{"compound": "6H-carborundum", "system": "initial space group P63mc, form 1", "method": "GFN1-xTB (tight binding)", "total energy with respect to the R3m structure [meV/atom]": -2.84}
{"compound": "Al₄Cu₂Fe", "space_group": "#166", "method": "OFR2", "remark": "doubtful: it includes the strain energy of another functional's geometry", "total energy with respect to the R3m structure [meV/atom]": -41.12}
{"compound": "HgSbAs", "space_group": "#156", "method": "SevenNet-0 (machine-learned potential)", "remark": "doubtful: it includes the strain energy of another functional's geometry", "total energy with respect to the R3m structure [meV/atom]": 14.32}
{"compound": "niobium disulphide", "space_group": "#205", "method": "r2SCAN+rVV10", "remark": "doubtful: it includes the strain energy of another functional's geometry", "total energy with respect to the R3m structure [meV/atom]": 393.7}
{"compound": "Bi₂SrS₄", "space_group": "#63", "method": "r2SCAN+rVV10", "remark": "doubtful: it includes the strain energy of another functional's geometry", "total energy with respect to the R3m structure [meV/atom]": -239.2}
{"compound": "zirconium(II) iodide", "space_group": "#148", "method": "LDA", "remark": "doubtful: it includes the strain energy of another functional's geometry", "total energy with respect to the R3m structure [meV/atom]": 145.5}
{"compound": "InN", "space_group": "F-43m", "method": "GFN1-xTB (tight binding)", "total energy with respect to the R3m structure [meV/atom]": -3.56}